Relaxed structures from a DFT study of these cases, among others:
- the reaction N(surface) + 3 HCl(g) → 3 Cl(surface) + NH3(g) on initially bare VN(100), after replacing 1.5 N per nm² by 3 Cl each
- the reaction N(surface) + 3/2 Cl2(g) → 3 Cl(surface) + 1/2 N2(g) on initially bare VN(100), after replacing 1.5 N per nm² by 3 Cl each
- the removal of one surface atom as VCl(g) on initially bare VN(100), after replacing 1.5 N per nm² by 3 Cl each
- the removal of one surface atom as V(g) on bare VN(100)
- the reaction N(surface) + 3 HCl(g) → 3 Cl(surface) + NH3(g) on initially bare VN(100), after replacing 3.0 N per nm² by 3 Cl each
- the reaction N(surface) + 3/2 Cl2(g) → 3 Cl(surface) + 1/2 N2(g) on initially bare VN(100), after replacing 3.0 N per nm² by 3 Cl each
- the removal of one surface atom as V(g) on initially bare VN(100), after replacing 3.0 N per nm² by 3 Cl each
- the removal of one surface atom as VCl4(g) on initially bare VN(100), after replacing 3.0 N per nm² by 3 Cl each

They can include metastable forms and reference structures, such as a clean host or a free molecule. Learned potentials proposed many of the starting structures, and made any amorphous part.

The starting surface (32 N and 32 V atoms, net moment 5.5 μB), relaxed in r2SCAN+rVV10 with the first 32 atoms held:
64
Lattice="8.1827 0 0 0 8.1827 0 0 0 26" pbc="T T F"
N 0 0 2
V 2.046 0 2
N 4.091 0 2
V 6.137 0 2
V 0 2.046 2
N 2.046 2.046 2
V 4.091 2.046 2
N 6.137 2.046 2
N 0 4.091 2
V 2.046 4.091 2
N 4.091 4.091 2
V 6.137 4.091 2
V 0 6.137 2
N 2.046 6.137 2
V 4.091 6.137 2
N 6.137 6.137 2
V 0 0 4.046
N 2.046 0 4.046
V 4.091 0 4.046
N 6.137 0 4.046
N 0 2.046 4.046
V 2.046 2.046 4.046
N 4.091 2.046 4.046
V 6.137 2.046 4.046
V 0 4.091 4.046
N 2.046 4.091 4.046
V 4.091 4.091 4.046
N 6.137 4.091 4.046
N 0 6.137 4.046
V 2.046 6.137 4.046
N 4.091 6.137 4.046
V 6.137 6.137 4.046
N 0.001 -0.001 6.191
V 2.046 0.019 6.196
N 4.092 -0.001 6.191
V 0.018 2.046 6.195
N 2.046 2.046 6.177
V 4.073 2.046 6.196
N 6.137 2.046 6.209
N 0.001 4.091 6.19
V 2.046 4.073 6.195
N 4.092 4.091 6.191
V 6.138 4.11 6.196
N 2.045 6.138 6.209
V 4.111 6.137 6.195
N 6.136 6.137 6.177
V 8.163 6.137 6.196
V 6.136 8.165 6.195
V 0 0 8.138
V 6.136 2.046 8.1
V 0.002 4.09 8.139
V 4.091 4.092 8.138
V 2.046 6.137 8.1
V 4.093 8.181 8.139
V 2.046 2.045 8.178
V 6.137 6.136 8.178
N 6.137 0.003 8.344
N 4.095 2.045 8.343
N 8.179 2.046 8.343
N 2.046 4.094 8.344
N 6.137 4.088 8.343
N 0.003 6.137 8.343
N 4.088 6.137 8.344
N 2.046 8.179 8.342

The surface at one coverage (3 Cl, 31 N and 32 V atoms, net moment 5.3 μB), relaxed in r2SCAN+rVV10 with the first 32 atoms held:
66
Lattice="8.1827 0 0 0 8.1827 0 0 0 26" pbc="T T F"
N 0 0 2
V 2.046 0 2
N 4.091 0 2
V 6.137 0 2
V 0 2.046 2
N 2.046 2.046 2
V 4.091 2.046 2
N 6.137 2.046 2
N 0 4.091 2
V 2.046 4.091 2
N 4.091 4.091 2
V 6.137 4.091 2
V 0 6.137 2
N 2.046 6.137 2
V 4.091 6.137 2
N 6.137 6.137 2
V 0 0 4.046
N 2.046 0 4.046
V 4.091 0 4.046
N 6.137 0 4.046
N 0 2.046 4.046
V 2.046 2.046 4.046
N 4.091 2.046 4.046
V 6.137 2.046 4.046
V 0 4.091 4.046
N 2.046 4.091 4.046
V 4.091 4.091 4.046
N 6.137 4.091 4.046
N 0 6.137 4.046
V 2.046 6.137 4.046
N 4.091 6.137 4.046
V 6.137 6.137 4.046
V 6.113 4.115 6.104
V 1.99 0.035 6.154
N 4.065 0.009 6.196
N 8.16 0.003 6.168
N 2.04 2.047 6.179
V 0.02 2.056 6.191
V 4.054 2.079 6.204
N 6.126 2.066 6.185
V 2.04 4.079 6.248
N 4.079 4.101 6.195
N 8.158 4.099 6.192
V 0.033 6.135 6.199
V 4.026 6.126 6.198
N 6.122 6.146 6.207
N 2.033 6.154 6.184
V 6.149 -0.001 6.281
V 4.108 0.003 8.12
V 6.13 1.843 8.08
V 0.181 4.094 8.102
N 2.021 0.027 8.209
V 3.998 4.109 8.2
N 4.043 6.18 8.236
V 6.093 6.202 8.195
V 0.004 8.14 8.156
N 4.179 2.043 8.293
N 8.087 2.112 8.284
N 2.104 4.06 8.288
N 8.168 6.056 8.265
V 2.077 2.009 8.439
V 2.03 6.143 8.448
N 6.153 8.104 8.382
Cl 5.766 4.469 9.909
Cl 2.044 1.984 10.67
Cl 2.017 6.206 10.677

A gas (1 Cl and 1 V atoms, net moment 4 μB), relaxed in r2SCAN+rVV10:
2
pbc="F F F"
V -0.031 0.006 -1.108
Cl 0.031 -0.006 1.108

The surface at one coverage (6 Cl, 30 N and 32 V atoms, net moment 3.2 μB), relaxed in r2SCAN+rVV10 with the first 32 atoms held:
68
Lattice="8.1827 0 0 0 8.1827 0 0 0 26" pbc="T T F"
N 0 0 2
V 2.046 0 2
N 4.091 0 2
V 6.137 0 2
V 0 2.046 2
N 2.046 2.046 2
V 4.091 2.046 2
N 6.137 2.046 2
N 0 4.091 2
V 2.046 4.091 2
N 4.091 4.091 2
V 6.137 4.091 2
V 0 6.137 2
N 2.046 6.137 2
V 4.091 6.137 2
N 6.137 6.137 2
V 0 0 4.046
N 2.046 0 4.046
V 4.091 0 4.046
N 6.137 0 4.046
N 0 2.046 4.046
V 2.046 2.046 4.046
N 4.091 2.046 4.046
V 6.137 2.046 4.046
V 0 4.091 4.046
N 2.046 4.091 4.046
V 4.091 4.091 4.046
N 6.137 4.091 4.046
N 0 6.137 4.046
V 2.046 6.137 4.046
N 4.091 6.137 4.046
V 6.137 6.137 4.046
V 2.139 4.106 6.028
V 4.116 2.102 6.119
N 4.081 4.105 6.149
N 4.102 0.012 6.227
V 8.153 2.007 6.171
N 2.053 2.057 6.185
N 6.134 2.062 6.233
N 0.045 4.099 6.179
V 6.053 4.102 6.192
N 2.06 6.124 6.201
N 6.125 6.144 6.18
V 8.131 6.168 6.175
V 2.073 8.169 6.152
N 8.169 8.177 6.166
V 4.117 6.109 6.264
V 6.122 0.014 6.367
V 1.864 1.821 8.04
V 0.045 4.214 8.088
V 2.157 6.232 8.129
N 6.301 4.099 8.199
N 0.019 6.11 8.195
N 2.038 8.121 8.221
N 0.1 2.094 8.274
V 6.415 2.21 8.314
V 5.988 5.974 8.286
N 4.038 6.123 8.281
V 0.003 8.042 8.29
V 4.042 8.122 8.38
N 6.119 0.035 8.465
Cl 3.968 2.481 8.722
Cl 1.7 4.514 9.813
V 6.157 8.162 10.328
Cl 6.088 5.838 10.69
Cl 0.277 8.059 10.71
Cl 6.346 2.285 10.753
Cl 3.869 8.167 10.807

The surface at one coverage (12 Cl, 28 N and 32 V atoms, net moment 3 μB), relaxed in r2SCAN+rVV10 with the first 32 atoms held:
72
Lattice="8.1827 0 0 0 8.1827 0 0 0 26" pbc="T T F"
N 0 0 2
V 2.046 0 2
N 4.091 0 2
V 6.137 0 2
V 0 2.046 2
N 2.046 2.046 2
V 4.091 2.046 2
N 6.137 2.046 2
N 0 4.091 2
V 2.046 4.091 2
N 4.091 4.091 2
V 6.137 4.091 2
V 0 6.137 2
N 2.046 6.137 2
V 4.091 6.137 2
N 6.137 6.137 2
V 0 0 4.046
N 2.046 0 4.046
V 4.091 0 4.046
N 6.137 0 4.046
N 0 2.046 4.046
V 2.046 2.046 4.046
N 4.091 2.046 4.046
V 6.137 2.046 4.046
V 0 4.091 4.046
N 2.046 4.091 4.046
V 4.091 4.091 4.046
N 6.137 4.091 4.046
N 0 6.137 4.046
V 2.046 6.137 4.046
N 4.091 6.137 4.046
V 6.137 6.137 4.046
V 6.138 0.071 5.974
N 4.106 0.025 6.116
V 2.042 0.106 6.121
N 6.131 2.036 6.124
N 2.047 2.061 6.141
V 4.089 6.238 6.094
N 8.159 8.181 6.116
V 4.147 2.002 6.209
V 8.123 1.999 6.185
N 0.025 4.076 6.237
N 4.074 4.101 6.237
V 6.113 4.058 6.231
V 0.006 6.211 6.231
N 2.051 6.118 6.276
N 6.139 6.195 6.282
V 2.063 3.95 6.463
V 1.779 6.041 8.226
V 6.44 6.009 8.226
N 6.168 4.203 8.253
N 0.024 6.109 8.259
Cl 1.953 0.172 8.423
V 0.011 4.09 8.388
V 4.117 4.057 8.361
N 2.038 4.039 8.463
Cl 7.759 1.692 8.613
Cl 4.169 6.504 8.594
Cl 4.455 1.734 8.704
V 6.242 2.986 9.866
V 1.854 3.923 10.444
N 8.039 4.037 10.486
Cl 6.467 6.754 10.488
Cl 1.875 6.335 10.688
Cl 4.293 4.128 10.843
Cl 1.662 1.653 11.168
Cl 6.286 1.485 11.713
V 8.07 5.644 11.897
V 8.042 2.923 12.037
Cl 1.592 4.21 13.033
Cl 6.591 4.38 13.235
Cl 0.091 7.407 13.272
